1. Sc₃CuAu (No. 10): HSE06 enthalpy of formation -0.37 eV/atom
2. VWO₅ (No. 15): HSE06 (remark: doubtful: it includes the strain energy of another functional's geometry) enthalpy of formation -2.19 eV/atom